Calculated properties

## MgZn3Te4 (I-42m)
HSE06's gap, shifted by Allen-Heine-Cardona theory (r2SCAN) and a learned potential's expansion (of a structure that only it relaxed) results
renormalised energy gap at 300 K based on r2SCAN phonons: 2.21 eV